Calculated properties

According to rev-vdW-DF2, the reaction Al(C2H5)3* + ZrCpCl3* → Al(C2H5)3Cl* + ZrCpCl2* on Al-terminated D023-ZrAl3(110) has a Zr-Cl bond length in the transition state (breaking bond) of 3.74 angstrom, a d(Al–Cl) at the transition state for the incipient bond of 2.67 angstrom, a modulus of the imaginary harmonic frequency of the transition structure on a rigid slab of 86 cm^-1, a q_ads(TS), net Bader charge of -1.51 e and a ZPE correction to Ea,fwd of -0.01 eV.